{"compound": "complexation of aqueous WO₂(OH)₂(H₂O)₂ by C₂H₂O₄ to form WO(C₂O₄)(OH)₂(H₂O) plus 2 H₂O", "system": "ligand, in any protonation state: oxalate", "method": "LC-ωPBE-D3(BJ)/SMD//B3LYP-D4 with no outer waters", "remark": "not checked against measurements, and ωB97M-V/SMD's mean absolute error on binding constants is 8.1 log units", "log K value for the reaction at 25 °C": 5.7}